compound	symmetry	case	method	result
cubic perovskite strontium metasilicate	-	molybdenum substitutional on strontium, 1/7 substitution	DD-r²SCANH	calculated electronic gap between occupied and empty levels 3.490 eV; net spin magnetic moment per cell 4 μ_B; maximum site-projected spin moment 3.258 μ_B
Ga₃B₃NAs₅	P2	tin substitutional on arsenic (site 1 of 3), 1/10 substitution	WC	calculated electronic gap between occupied and empty levels 0.000 eV
Cd4Hg4S5Te3	Pm	Bi substituting for Te (site 1 of 3), 1 in 6	hybrid DFT (HSE06)	calculated electronic gap between occupied and empty levels 0.000 eV
Ga₈TeSe₃S₄	Pm	neutral antisite gallium on the selenium sublattice (site 2 of 3), 32-atom supercell	HSE06+D3(BJ)	calculated electronic gap between occupied and empty levels 0.000 eV
Hg₃As₂Cl₂	P1̄	neutral chlorine-site vacancy, 35-atom supercell	DD-r²SCANH	calculated electronic gap between occupied and empty levels 1.226 eV; net spin magnetic moment per cell 1 μ_B; maximum site-projected spin moment 0.373 μ_B
RbLaTl₂Br₆	R3	selenium substitutional on bromine (2-fold site), with 8.33% selenium	CAM-B3LYP	calculated electronic gap between occupied and empty levels 4.304 eV; net spin magnetic moment per cell 1 μ_B; maximum site-projected spin moment 0.763 μ_B
zinc-blende ZnS	F-43m	Co substituting for Zn, 12.5% Co	vdW-DF-C09	calculated electronic gap between occupied and empty levels 0.473 eV
wurtsalt ZnZrN₂	P3m1	silicon substitutional on nitrogen (6-fold site), 1/18 substitution	DFT (r2SCAN)	calculated electronic gap between occupied and empty levels 0.528 eV